First-principles data

Formula	Symmetry	System	Functional	Remark	Result
Po3Bi2	R-3m	sheet, 3-layer	HSEsol	-	conduction band minimum below the vacuum level 4.7 eV
Cu2Co2Al7	C2/m	-	PBEsol	-	formation energy per atom -0.3 eV/atom
NbVN2 (100)	Imm2	4.3 Å thin film	r2SCAN	-	average DOS within approximately ±0.2 eV of the Fermi level 0.794 states/eV per atom
HfTi5NbN7	Imm2	molybdenum-on-titanium substitution (site 5 of 5), 10% Mo substitution	WC	doubtful: the cells may differ in a second way, such as a distortion that only some of them made, so their differences needn't come from the stated change	average DOS within approximately ±0.4 eV of the Fermi level 0.408 states/eV per atom